DFT results

Within r2SCAN meta-GGA, SnLi2F6 (space group P42/mnm, no. 136) is found to have a high-frequency relative permittivity of 2.11, an ε0 − ε∞ of 4.23, a refr. index of 1.45, an optical anisotropy Δn of 0.019, a below-gap reflectance of 0.034 and an electronic polarizability volume of 6.50 Å³ per formula unit. Within r2SCAN and r2SCAN+rVV10, TaN3H9F5 (space group P21/c, no. 14) is found to have a high-frequency relative permittivity of 2.48, an ε0 − ε∞ of 2.24, a refr. index of 1.57, an optical anisotropy Δn of 0.034, a below-gap reflectance of 0.050 and an electronic polarizability volume of 11.5 Å³ per formula unit.